Computed values

Task: estimate the HSE06 on r²SCAN+rVV10 geometries result for planar-constrained hexagonal h-Al0.75Sc0.25N with 8.33% of the cations replaced by Y (ε_xx = ε_yy = +1% referred to the wurtzite phase's (0001) plane, one SQS realization, Al32Sc12Y4N48) (remark: not checked against measurements).
Answer: energy referenced to the wurtzite film 210.4 meV per formula unit

Q: What does optB88-vdW//rev-vdW-DF2 give for the surface reaction C6H6(ads) + O(ads) → cyclo[CCHCHCHCHCH](ads) + OH(ads) on Ir(111) (remark: not checked against measurements)?
A: The energy of reaction with all species adsorbed separately is 0.87 eV.